formula, space group, theory, remark, result
PuS2 (plutonium disulfide), P4/nmm, r²SCAN, has imaginary modes, minimum phonon frequency (negative if imaginary) -69 1/cm; ω_max 290 1/cm
Sr3Fe2MoO9, C2/m, r²SCAN+U, has imaginary modes, minimum phonon frequency (negative if imaginary) -37 1/cm; ω_max 824 1/cm
Sc6Ru7Ga16, Fm-3m, r²SCAN, has imaginary modes, minimum phonon frequency (negative if imaginary) -14 1/cm; ω_max 281 1/cm
Sr2Mn(BO3)2, R-3m, r²SCAN+U, has imaginary modes, minimum phonon frequency (negative if imaginary) -27 1/cm; ω_max 1363 1/cm; highest zone-centre LO frequency 1361 1/cm
Sr3Fe2RuO9, P-3m1, r²SCAN+U, has imaginary modes, minimum phonon frequency (negative if imaginary) -99 1/cm
WO2F2, Pmc21, r²SCAN+rVV10, has imaginary modes, minimum phonon frequency (negative if imaginary) -47 1/cm; ω_max 1079 1/cm
Ag2NbF8, C2/m, r²SCAN+rVV10, has imaginary modes, minimum phonon frequency (negative if imaginary) -61 1/cm
Tl3BiCl6, P42/m, r²SCAN+rVV10, has imaginary modes, minimum phonon frequency (negative if imaginary) -19 1/cm; ω_max 265 1/cm
Sc4O4Se3, Amm2, r²SCAN, has imaginary modes, minimum phonon frequency (negative if imaginary) -60 1/cm; ω_max 620 1/cm; highest zone-centre LO frequency 596 1/cm
KPbVO4, Pnma, r²SCAN, has imaginary modes, minimum phonon frequency (negative if imaginary) -24 1/cm; ω_max 918 1/cm; highest zone-centre LO frequency 918 1/cm
BaAgZnF6, C2, r²SCAN, has imaginary modes, minimum phonon frequency (negative if imaginary) -41 1/cm; ω_max 463 1/cm; highest zone-centre LO frequency 462 1/cm
Ag4ZrS4, I-42m, r²SCAN, has imaginary modes, minimum phonon frequency (negative if imaginary) -17 1/cm; ω_max 394 1/cm; highest zone-centre LO frequency 394 1/cm
Cs3KTc2O8, C2/m, r²SCAN, has imaginary modes, minimum phonon frequency (negative if imaginary) -231 1/cm
SiO2, P6322, r²SCAN, has imaginary modes, minimum phonon frequency (negative if imaginary) -56 1/cm; ω_max 1290 1/cm; highest zone-centre LO frequency 1290 1/cm
TlPbPS4, Pnma, r²SCAN+rVV10, has imaginary modes, minimum phonon frequency (negative if imaginary) -39 1/cm; ω_max 571 1/cm; highest zone-centre LO frequency 571 1/cm
GaVF3, Pm-3m, r²SCAN+U, has imaginary modes, minimum phonon frequency (negative if imaginary) -82 1/cm; ω_max 540 1/cm; highest zone-centre LO frequency 538 1/cm
MgFeSnO4, Imma, r²SCAN+U, has imaginary modes, minimum phonon frequency (negative if imaginary) -273 1/cm; ω_max 668 1/cm; highest zone-centre LO frequency 668 1/cm
SrZrO3 (strontium zirconate), R-3c, r²SCAN, has imaginary modes, minimum phonon frequency (negative if imaginary) -40 1/cm; ω_max 801 1/cm
Bi2Sn5S8, P-3m1, r²SCAN+rVV10, has imaginary modes, minimum phonon frequency (negative if imaginary) -81 1/cm
magnetoplumbite-type strontium hexagallate, -, r²SCAN, has imaginary modes, minimum phonon frequency (negative if imaginary) -54 1/cm; ω_max 784 1/cm
La2TeO6 (lanthanum orthotellurate), P321, r²SCAN, has imaginary modes, minimum phonon frequency (negative if imaginary) -38 1/cm; ω_max 729 1/cm; highest zone-centre LO frequency 726 1/cm
ZrNbO4, I41md, r²SCAN, has imaginary modes, minimum phonon frequency (negative if imaginary) -356 1/cm
CaGaP, Pnma, r²SCAN, has imaginary modes, minimum phonon frequency (negative if imaginary) -35 1/cm
SrAg2MnV2O8, C2/c, r²SCAN+U, has imaginary modes, minimum phonon frequency (negative if imaginary) -25 1/cm; ω_max 914 1/cm